{"compound": "hydrogen-terminated germanium (110) with one Ge-H bond per top-layer atom", "system": "etch step (*Ge)(*GeH)2Ge(OCH3) + HCl(g) → (*Ge)(*GeH)GeCl(OCH3) + *GeH2 (HCl breaking the Ge-Ge chain bond), 1.36 nm² cell", "method": "r²SCAN+rVV10", "equilibrium length of the product's new Ge-Cl bond [Å]": 2.22, "equilibrium length of the product's new Ge-H bond [Å]": 1.54}